Simulation summary

## F on N's site with added H near the interface of Al2O3 on GaN(0001), 0.4 Å into the GaN from interface 1, the Ga face, (0001), of GaN against Al2O3
HSE06 hybrid DFT results
remark: one site in one model; includes a wider rearrangement of the stack; not checked against measurements
ΔEb (positive if bound) with respect to H_i 5.1 Å deep in the GaN, EF = E_CBM(GaN): 1.27 eV

## N vacancy with added H near the Al2SiO5/GaN(0001) interface, in the GaN, 1.5 Å away from interface 1 with Al2SiO5, gallium face (0001)
r2SCAN meta-GGA results
remark: one site in one model; the defect moves or rebonds away from this site; includes a wider rearrangement of the stack; the passivant doesn't stay bonded at the defect; its depth differs with its charge; not checked against measurements
Eb (>0 bound) vs. interstitial H at 5.1 Å in GaN, EF = E_VBM(GaN): 0.47 eV
hydrogen binding energy (> 0 if bound) relative to the interstitial 5.1 Å within GaN, EF at mid-gap of GaN: 0.47 eV